AuSnAsTe (R3m) was studied in r²SCAN+rVV10, where its average volume per atom equals 29.8 Å³/atom.
Within r²SCANh, Ag$_{10}$RuP$_{4}$O$_{16}$F (C2) is found to have an average volume per atom of 13.7 Å³/atom.